compound, space group, case, functional, remark, result
Mg2Pd6Sc3Y, #107, -, r2SCAN meta-GGA, -, density ρ 7.069 g/cm^3; mean nearest-neighbour distance 2.818 Å; length of lattice vector a 4.694 Å; unit cell dimension c 19.42 Å; mean interatomic distance between scandium and its 14 nearest neighbouring atoms 3.048 Å; mean interatomic distance between yttrium and its 14 nearest neighbouring atoms 3.094 Å
B3W4, #12, -, DFT (PBEsol), -, bulk modulus 332 GPa
Si3Ti2V, #38, "neutral vacancy on the silicon sublattice (v(Si)) (site 2 of 3), 36-atom supercell", BEEF-vdW, -, N(E) within ~0.4 eV of EF 0.752 states/eV per atom
Al5Co6Ge, #65, "copper replacing cobalt (CuCo) (14-fold site), doped with 5.56% copper", HSE06 hybrid DFT, -, N(E) within ~0.4 eV of EF 0.272 states/eV per atom; spin polarization near the Fermi level 2.80 %; total magnetic moment per cell 12.1 Bohr magnetons; largest local spin magnetic moment μ_spin 1.097 Bohr magnetons
La3In4Ge, I4/mcm, "Sn substituting for In, 1 in 16", HSE06 hybrid DFT, "doubtful: the cells may differ in a second way, such as a distortion that only some of them made, so their differences needn't come from the stated change", N(E) within ~0.4 eV of EF 0.466 states/eV per atom
anatase (titania), -, "magnesium replacing titanium (MgTi), 1 out of 10", HSE06 hybrid DFT, doubtful: the cell isn't fully relaxed, substitution energy E_sub 6.79 eV
Hf3O8Si, #215, -, DFT (PBEsol), -, theoretical maximum bandgap in the neighbourhood of the Fermi energy 4.260 eV; theoretical gap between the highest occupied and lowest unoccupied levels 4.260 eV
Ag2LaSn, #194, "lead replacing tin (PbSn), 1 out of 8", r2SCAN meta-GGA, -, N(E) within ~0.4 eV of EF 0.584 states/eV per atom
In4TeS3, Fmm2, -, PET-MAD-S 1.6 (machine-learned potential), -, cell volume per atom 28.3 Å3/atom
AgAlY, #157, -, DFT (PBEsol), -, N(E) within ~0.4 eV of EF 0.592 states/eV per atom
Au4PtSc5 (110), #123, 7.1 Å thick, HSE06 hybrid DFT, doubtful, N(E) within ~0.2 eV of EF 0.630 states/eV per atom
Ag4LaMg8, #139, "neutral vacancy on the lanthanum sublattice (VLa), 52-atom cell, chemical potentials of the pure elements", HSE06 hybrid DFT, doubtful: it includes the strain energy of another functional's geometry, formation enthalpy 2.44 eV
N6NbTi3Zr2, #156, "tin replacing zirconium (SnZr) (site 1 of 2), 1 out of 8", DFT (PBEsol), -, N(E) within ~0.4 eV of EF 0.390 states/eV per atom
In3MgPd4, #139, "neutral vacancy on the magnesium sublattice (VMg), 32-atom supercell", HSE06 hybrid DFT, -, N(E) within ~0.4 eV of EF 0.302 states/eV per atom
niobium metal (Nb), -, "thin (001)-oriented layer, t ≈ 14 Å, outermost Nb atoms replaced with Ta", HSE12, -, WF 5.06 eV
MgMo4Ir5, P4/mmm, -, TM, doubtful, N(E) within ~0.4 eV of EF 0.653 states/eV per atom
GdSe2Tl, #166, "mercury replacing thallium (HgTl), 1 out of 7", PBEsol+U, doubtful, total magnetic moment per cell 49 Bohr magnetons; largest local spin magnetic moment μ_spin 6.879 Bohr magnetons
Ge4N8SiSn, #82, "neutral vacancy on the germanium sublattice (VGe), 28-atom supercell", HSE06 hybrid DFT, -, average nearest-neighbor outward relaxation at the defect site 0.084 Å; maximum displacement of a host atom from its unrelaxed position 0.231 Å
IN2Sr2, #2, "lanthanum replacing strontium (LaSr), 1 out of 12", r2SCAN+SOC, -, N(E) within ~0.4 eV of EF 0.363 states/eV per atom
AlO3Y, #12, -, HSE06 hybrid DFT, -, mean interatomic distance between yttrium and its 3 nearest neighbouring atoms 2.207 Å
S2Se4Sn3, #8, -, MACE-MPA-0+D3(BJ) (machine-learned potential), -, arithmetic mean of the Voigt and Reuss shear moduli 18.76 GPa; Hill Young's modulus EH 46.56 GPa; Γ-point frequency of the computational cell's topmost phonon branch 296.9 1/cm; mixing enthalpy with respect to R-3m SnS2 and R-3m SnSe2 5.741 meV/atom; VRH Poisson's ratio 0.241
Al4Cu5Ni, #8, "neutral vacancy on the aluminum sublattice (VAl) (next to 2 Al, 8 Cu and 1 Ni), 30-atom cell, chemical potentials of the pure elements", HSE06 hybrid DFT, doubtful: it includes the strain energy of another functional's geometry, formation enthalpy 2.07 eV
FeNbScSi2, #12, -, PBEsol+DMFT, -, highest long-lived on-site d-electron moment in the paramagnetic (PM) phase 0.317 Bohr magnetons; largest instantaneous d-shell moment m_inst 1.735 Bohr magnetons; quasi-particle mass in units of the bare band mass 1.229
Sn2SSe3, Cm, -, PET-OMat-S+D3(BJ) (machine-learned potential), -, cell volume per atom 25.0 Å3/atom
Br3HgRb (001), #12, 20.4 Å thick, N12-SX, -, theoretical minimum direct band gap 3.429 eV
NbS4Ta, #6, -, r2SCAN+D3(BJ), -, cell volume per atom 19.4 Å3/atom
Fe7Co2, P-3m1, "(10-10) surface, 13.7 Å film", HSE03, -, WF 4.18 eV
Zn2AlNO2, Cmc21, -, DFT (PBEsol), -, ΔHf -1.53 eV/atom
Co4NbW, #164, "palladium replacing cobalt (PdCo) (site 1 of 3), 1 out of 24", DFT-LDA, -, N(E) within ~0.4 eV of EF 1.494 states/eV per atom
CMo2NTa2 (11-20), #164, 9.3 Å thick, r2SCAN+SOC, -, WF 3.82 eV
Al2IrLa (11-20), #160, 10.9 Å thick, HSE06 hybrid DFT, doubtful: it includes the strain energy of another functional's geometry, surface energy γ 1.31 J m-2
Ge3SSe4Sn2, #8, "neutral vacancy on the germanium sublattice (VGe) (site 1 of 3), 30-atom cell, chemical potentials of the pure elements", DFT-LDA, doubtful: it includes the strain energy of another functional's geometry, formation enthalpy 0.56 eV